F_O in ordered Hf0.5Zr0.5O2 [Pc, #7] (at an O site coordinated by 1 Hf and 2 Zr (mean distance 2.11 Å), magnetic moment 1 μB in charge state 0 and 0 μB in charge state -1) was studied in DD-r²SCAN, where its (0/-) CTL above the VBM equals 5.81 eV and its (0/-) CTL below the CBM equals 0.52 eV.

Within G0W0 from r²SCAN + r²SCAN+rVV10 relaxation energies, P_Mg in tetragonal ordered Mg0.5Zn0.5Se [P-4m2, #115] (alloy with ordered site occupancies) (remark: a charge may not be stable; the host's gap may be too narrow; not converged with the cell's size; not checked against measurements) is found to have a (2+/+) CTL above the VBM of 0.96 eV.

Y on Hf's site next to a vacancy of O in monoclinic HfO2 [P21/c] (on the O site with 3 Hf neighbours at a mean 2.08 Å, net spin 0 μB at charge -1 and 1 μB at charge -2) was studied in HSE06 (remark: the pair isn't bound at some charges), where its (-/2-) CTL above the VBM equals 5.60 eV and its (-/2-) CTL below the CBM equals 0.12 eV.

an extra Mo atom in amorphous GeSe (mean over cells' lowest sites) was studied in DD-PBE0 on r²SCAN geometries (remark: not checked against measurements; a learned potential made the glass; an electronic state is unsure; inside a band), where its (6+/5+) CTL above the VBM equals -0.35 eV.

Pd_Ga in cubic gallium(III) phosphide (net spin moment: 2 μB for charge -1, 1 μB for charge -2) was studied in DD-r²SCAN (remark: the spin is unsure), where its (-/2-) CTL above the VBM equals 1.47 eV and its (-/2-) CTL below the CBM equals 0.88 eV.

Within r2SCAN, B_Ga-In_Ga in wurtzite gallium(III) nitride [P6_3mc, #186] (most stable configuration of each charge state) (remark: one charge would lose its carrier to a band; not checked against measurements) is found to have a (+/0) CTL above the VBM of -0.32 eV, a pressure coefficient of the (+1/0) charge transition level with respect to the valence band edge of -43 meV/GPa and a rate of change with pressure of E_C − E_T for the (+1/0) level of 79 meV/GPa.

Within HSEsol, La_Hf-Ti_Hf in zircon-type hafnium orthosilicate (most stable configuration of each charge state) (remark: not checked against measurements) is found to have a (0/-) CTL above the VBM of 0.91 eV, a pressure coefficient of the (0/-1) charge transition level with respect to the valence band edge of 0 meV/GPa and a rate of change with pressure of E_C − E_T for the (0/-1) level of 22 meV/GPa.

Si_As in cubic ordered In0.25Al0.75As [P-43m, #215] (alloy with ordered site occupancies) was studied in DD-RSH-CAM (remark: not converged with the cell's size; this method missed its lab check), where its (0/-) CTL above the VBM equals 0.40 eV and its (0/-) CTL below the CBM equals 1.86 eV.

Within HSE06, Cl_O-Zn_Al in alpha-aluminium oxide (most stable configuration of each charge state) (remark: not checked against measurements) is found to have a (+/0) CTL above the VBM of 0.79 eV, a pressure coefficient of the (+1/0) charge transition level with respect to the valence band edge of -9 meV/GPa and a rate of change with pressure of E_C − E_T for the (+1/0) level of 60 meV/GPa.

K_B in monoclinic Al7BN8 [Cm, #8] (alloy with ordered site occupancies) was studied in HSE06 (remark: not converged with the cell's size; the host's gap may be too narrow), where its (-/2-) CTL above the VBM equals 1.41 eV and its (-/2-) CTL below the CBM equals 3.64 eV.

Within r²SCAN with HSE06 band edges, Co_Ga in luzonite-type Ga0.75Al0.25As (alloy with ordered site occupancies) (remark: not converged with the cell's size; less sure for a partly filled d or f shell; this method missed its lab check) is found to have a (0/-) CTL above the VBM of 0.11 eV and a (0/-) CTL below the CBM of 1.56 eV.

Within HSE06, S on O's site next to a vacancy of Zn in wurtzite ZnO [P63mc] (in its lowest form at each charge) (remark: not checked against measurements) is found to have a (0/2-) CTL above the VBM of 1.71 eV, a pressure coefficient of the (0/-2) charge transition level with respect to the valence band edge of 10 meV/GPa and a rate of change with pressure of E_C − E_T for the (0/-2) level of 7 meV/GPa.

B on Mg's site next to Li on Mg's site in MgO [Fm-3m] (in its lowest form at each charge) was studied in HSEsol (remark: not checked against measurements), where its (0/-) CTL above the VBM equals 6.39 eV, its pressure coefficient of the (0/-1) charge transition level with respect to the valence band edge equals 5 meV/GPa and its rate of change with pressure of E_C − E_T for the (0/-1) level equals 59 meV/GPa.

S_Zn in zinc-blende ZnS [F-43m, #216] (most stable configuration of each charge state) was studied in DD-r²SCAN (remark: not checked against measurements), where its (+/0) CTL above the VBM equals 0.90 eV, its pressure coefficient of the (+1/0) charge transition level with respect to the valence band edge equals -34 meV/GPa and its rate of change with pressure of E_C − E_T for the (+1/0) level equals 95 meV/GPa.

Within HSE06, Ta_Sn in α-stannous oxide [P4/nmm, #129] (remark: an unsure finite-size correction; spin-orbit coupling matters here, and is left out; less sure for a partly filled d or f shell; a charge may not be stable; this method missed its lab check) is found to have a (2+/+) CTL above the VBM of 0.15 eV and a (2+/+) CTL below the CBM of 0.19 eV.

Within G0W0 from r²SCAN + r²SCAN relaxation energies, Ta_i in wurtzite beryllia (remark: a lower state may be missing; not converged with the cell's size; spin-orbit coupling matters here, and is left out; less sure for a partly filled d or f shell; a charge may not be stable; an unsure finite-size correction; the host's gap may be too narrow; not checked against measurements) is found to have a (3-/5-) CTL above the VBM of 10.24 eV.